DFT results

| crystal | symmetry | system | theory | remark | result |
|---|---|---|---|---|---|
| amorphous InGaZnO4 | - | O atom (neighbours Ga at 1.79 Å (which has 4 O), Zn at 1.93 Å (4 O), Zn at 1.94 Å (4 O)), defect-free, quenched sample 8, 1 eV broadening, energy scale calibrated to ZnO's measured peak | LAK with a full core hole on r²SCAN geometries | not checked against measurements; a learned potential made the glass | peak cross-section of the O K-edge absorption (1st of 3 peaks) 0.90 Mb; peak cross-section of the O K-edge absorption (2nd of 3 peaks) 1.00 Mb; peak cross-section of the O K-edge absorption (3rd of 3 peaks) 0.36 Mb |
| cubic Al | Fm-3m | cleavage through a sheet of Se on Al sites in the (111) plane, Se areal density 3.63 nm⁻², i.e. 1 per 4 in-plane primitive cells, uncharged cell, interlayer spacing 2.30 Å at the cut | r²SCAN+rVV10 on r²SCAN geometries | the same calculation in r2SCAN missed its lab check | change in the relaxed work of separation per Se atom (its segregation energy from the crystal to the new surface, negative if it embrittles) -2.02 eV; relative change in the relaxed work of separation (from the pure crystal's) -53.4 % |
| clean Mo(110) surface | - | inhibitor layer of aniline (bound by aniline → C6H6N* + ½ H2), lateral cell area: 1.54 nm² | optB88-vdW//r²SCAN+rVV10 | r2SCAN+rVV10 missed its lab check on layers' densities and losses | reaction energy per added molecule (from 0 to 0.7 per nm²) -2.84 eV; reaction energy per added molecule (from 0.7 to 1.3 per nm²) -2.42 eV; reaction energy per added molecule (from 1.3 to 2 per nm²) -2.70 eV; reaction energy per added molecule (from 2 to 2.6 per nm²) -2.32 eV |
| conversion of cyclo[CH(SiH<sub>2</sub>)CHCHCHCH]* to cyclo[CH(SiH)CHCHCHCH]* + H* over PtSi(011) (Si-terminated, axes chosen so that b < a < c) | - | - | r²SCAN+rVV10//rev-vdW-DF2 | not checked against measurements | reaction energy (each species adsorbed separately) -0.34 eV |
| α-AlF<sub>3</sub>, (11-20) surface | - | reaction Al* + 3 F* + 2 SiCl4(g) → Al vacancy + AlFCl2(g) + 2 SiFCl3(g) at a top Al atom (originally bonded to 5 F), lateral cell area of 1.39 nm² | ωB97M-V//r²SCAN+rVV10 | r2SCAN+rVV10 missed its lab check on which materials etch | overall reaction energy per atom removed 3.44 eV |
| B-doped wurtzite Ga<sub>0.75</sub>Sc<sub>0.25</sub>N with B on 8.33% of cation sites | - | zero stress, single Ga<sub>32</sub>Sc<sub>12</sub>B<sub>4</sub>N<sub>48</sub> SQS, homogeneous polarization switching via the nonpolar h-BN-like phase | HSE06 on r²SCAN+rVV10 geometries | not checked against measurements | switching barrier 261.4 meV per formula unit |
| clean W(110) surface | - | C atom (bonded to 3 H and O; one of 4 alike) of intact adsorbed Hf(OMe)4, θ = 0.88 nm⁻² | r²SCAN+rVV10 | - | shortest bond length C-H 1.09 Å; longest bond length C-H 1.10 Å; bond length C-O 1.42 Å; height above the adsorbate-free surface's top heavy atom 3.2 Å |
| Cp adsorbed on Si-terminated C49-TiSi2(021) (axes a < c < b) | - | - | r²SCAN+rVV10//rev-vdW-DF2 | the same calculation in rev-vdW-DF2 missed its lab check | formation energy (against CH4(g) and H2(g)) 5.96 eV |